First-principles data

Compound; Space group; Case; Method; Remark; Result
YSc2In2N5; Imm2; -; BLYP; doubtful: it includes the strain energy of another functional's geometry; heat of formation -1.10 eV per atom
Sr3CaSO3; Amm2, No. 38; -; r2SCAN+D3(BJ)-ATM; doubtful; average electron effective mass 0.48 mₑ
Ta2TiCN2; Ama2; -; DFT-r2SCAN; -; "λ_e-ph 1.133; mean free path of electrons at 300 K 2.906 nm"
MgCd3Hg2S6; P3m1, No. 156; -; DFT-r2SCAN; -; heat of formation -0.76 eV per atom
BeCdSe2; Pmc2_1, No. 26; -; PET-OMat-S (machine-learned potential); -; cell volume per atom 22.9 Å³/atom
Mo3Ru2Cu3; P-4m2, No. 115; -; DFT-r2SCAN; -; "density 10.33 g/cm^3; mean nearest-neighbor separation 2.657 angstrom; unit cell dimension a 3.832 angstrom; unit-cell parameter c 7.449 angstrom; average distance from the Ru site to its 12 nearest neighbors 2.685 angstrom"
Lu4S4TeSe; C2/m, No. 12; cell parameters taken from Y4S4TeSe; HISS+SOC; -; calculated band-gap energy 3.00 eV
Cs2Cu2SSe; Amm2, No. 38; -; DFT-PBEsol; -; θ_D from elastic constants 130.5 K
TaIr5; C2/m, No. 12; -; DFT-r2SCAN; -; average distance from the Ir site to its 12 nearest neighbors 2.750 angstrom
Nb2MnRu; Fm-3m; -; PET-OMat-S (machine-learned potential); -; "longitudinal acoustic velocity (polycrystalline average) 5.645 km s⁻¹; polycrystalline shear wave velocity 2.672 km s⁻¹; θ_D from elastic constants 360.2 K"
nickel ditelluride; Pnnm, No. 58; -; DFT-PBEsol; without LO-TO splitting; highest-frequency Γ mode without LO–TO splitting 204 cm^-1
SrZnCdF6; P312, No. 149; -; DFT-r2SCAN; -; "unit cell dimension a 5.562 angstrom; unit-cell parameter c 5.157 angstrom; density 4.560 g/cm^3; mean nearest-neighbor separation 2.104 angstrom; shortest center-to-vertex distance in the F coordination polyhedron 2.038 angstrom; maximum distance from F to its first-shell neighbors 2.442 angstrom"